DFT results

We ran PBEsol on r2SCAN geometries on In on Ir's site at the top of the slip by 1/6[11-2] on (111) in Ir in Fm-3m (remark: not checked against measurements) and found that its segregation energy at the site closest to the fault plane (negative = bound) is -0.322 eV.
When the gas-phase dissociation SiH2(NsBu2)⁻ → SiH2⁻ + NsBu2 is calculated with ωB97M-V//ωB97X-D3(BJ) (remark: not checked against measurements), the dissociation energy at 0 K is 3.04 eV.